{"compound": "bare Mo(110) versus methylated amorphous SiO2 (a model of SiOCH), with 2.8 Si-CH3 and 1.4 OH per nm²", "system": "initial uptake of MoCl5 after the inhibitor butylphosphonic acid (100 Pa; a layer with a one-molecule gap in each cell wherever it stays, which leaves SiOCH with none), precursor partial pressure 10 Pa", "method": "transition-state theory on optB88-vdW//r²SCAN+rVV10 (no better than guessing on published processes)", "remark": "r2SCAN+rVV10 missed its lab check on sticking probabilities; first steps on ideal surfaces, not a film's selectivity; one patch of a glass that a learned potential made; the slab may have a lower form; this approach missed its lab check on selectivity", "decadic logarithm of the uptake rate ratio r(Mo(110))/r(SiOCH) at 250 °C": 2.3}